Computed values

r²SCAN predicts that InGaB2As2P2 in P1 has a computed band gap of 0.4 eV.
r²SCAN gives Ag5Ge2O6 in P-31m a lattice constant a of 5.332 Å and a lattice constant c of 6.578 Å.
GGA-PBEsol gives BaPdO3 in P63mc a volume of 15 Å³ per atom.
WC gives Mg incorporated on the Ag sublattice (5-fold site) in silver bichromate in P-1 (1 of 8 replaced) (remark: doubtful: it includes the strain energy of another functional's geometry) a substitution energy of -4.2 eV.
WC gives Ir incorporated on the In sublattice in ZB indium monophosphide (1 of 16 replaced) (remark: doubtful: it includes the strain energy of another functional's geometry) a substitution energy of 1.5 eV.
HSE predicts that the (001) face of Zr6Ru5Pd in Immm (13.8 Å thick layer) has a work function of 4.1 eV.
r²SCAN predicts that the (11-20) face of TlMnSbI6 in P312 (3.8 Å thick layer) has an electron affinity of 4.3 eV.
HSE gives Ta substituting for Ir in IrMoO5 in Amm2 (1 in 4) (remark: doubtful: the cells may differ in a second way, such as a distortion that only some of them made, so their differences needn't come from the stated change) a substitution energy of -8.3 eV.
r²SCAN gives TiTa4 in R-3m a lattice constant a of 4.667 Å and a lattice constant c of 14.20 Å.
r²SCAN predicts that the (100) face of RuNiGeSi in P21 (9.3 Å thick layer) has a surface energy of 2.1 J/m².
PET-OMat-S (machine-learned potential) predicts that Ge substituting for Ga (site 1 of 2) in AgGa2Se4 in I-4 (1 in 10) has a substitution energy of 0.1 eV.
r²SCAN gives a neutral Al vacancy defect (next to 2 N) in Ga4Al4N5As3 in Cm (32-atom host supercell) a density of states within about 0.4 eV of the Fermi level of 0.156 states/eV per atom.
GGA-PBEsol gives the (100) face of orthorhombic YFO in Pnma (11.1 Å thick layer) a magnetic moment of 0.7 μB per atom.
HISS predicts that Cr4N in Fdd2 has a density of states within about 0.2 eV of the Fermi level of 0.493 states/eV per atom.
HISS gives the (001) face of V4SbSe8 in F-43m (15.3 Å thick layer) (remark: doubtful: this k-mesh is coarse for a metal) a work function of 5.5 eV.
MEAM (force field) predicts that Co3Cu in R-3m has a shear modulus (Hill average) of 74.26 GPa, a Young's modulus (Hill average) of 197.5 GPa, an elastic constant C11 of 311.6 GPa, an elastic constant C12 of 144.8 GPa, an elastic constant C13 of 133.9 GPa and an elastic constant C33 of 296.3 GPa.
r²SCAN gives B substituting for C in rock-salt ThC in Fm-3m (1 in 16) a lattice constant a of 5.372 Å, a mean distance from the doped site to its 6 nearest neighbours of 2.729 Å and a change in volume per atom of 0.537 %.
DFT-LDA gives a neutral Se vacancy defect (site 1 of 3) in HfSn2Se6 in P-3m1 (36-atom simulation cell, with respect to the elemental phases) (remark: doubtful: it includes the strain energy of another functional's geometry) a formation energy of 3.8 eV.
optB88-vdW gives the (100) surface of BaAgCuSb2 in P4/nmm (9.4 Å film) (remark: doubtful: it includes the strain energy of another functional's geometry) a surface energy of 0.7 J/m².
r2SCAN+D3(BJ) predicts that WMoSe2Te2 in C2/m (remark: doubtful) has an electron effective mass of 0.58 electron masses.
GGA-PBEsol predicts that Au2AgZn in P4/mmm has a density of states within about 0.2 eV of the Fermi level of 0.269 states/eV per atom, a mean Fermi velocity of 10.60 10⁵ m/s, a shear modulus (Hill average) of 24.62 GPa, a Young's modulus (Hill average) of 69.87 GPa, an elastic constant C11 of 157.5 GPa and an elastic constant C12 of 130.5 GPa.
GGA-PBEsol gives the (010) surface of MnFe5Al6 in Cmmm (18.2 Å film) a mean distance to the nearest neighbour of 2.447 Å, a distance between the film's outermost nuclei of 16.77 Å and a shortest distance between two atoms of 2.378 Å.
r²SCAN gives a neutral O vacancy (site 1 of 3) in BeV2O6 in C2 (36-atom cell, from the pure elements) a formation energy of 3.4 eV.
GGA-PBEsol gives Ca4PtAu in C2/c a density of states within about 0.4 eV of the Fermi level of 0.593 states/eV per atom.